[r2SCAN meta-GGA] orthorhombic CrSBr in No. 59, freestanding sheet, 1 ML: electron affinity = 5.36 eV
[HSE06+D3(BJ)] ilmenite-type NaNbO3, (10-11) surface plane, 8.9 Å slab: electron affinity = 2.20 eV